InGaZnO4 quenched into the amorphous state at 270 K ps⁻¹, In atom (bonded to 6 O; 3.93 Å from the defect) at an O vacancy (charge 0; the missing O was bonded to 2 In and 2 Zn; nearest metals Zn at 1.7 Å, In at 1.9 Å, In at 2.1 Å, Zn at 2.6 Å and Zn at 3.2 Å) by DFT-r2SCAN (remark: such values missed their lab check, which had only other elements; a learned potential made the glass) -> ¹¹⁵In NQCC (C_Q) -161 MHz, ηQ 0.67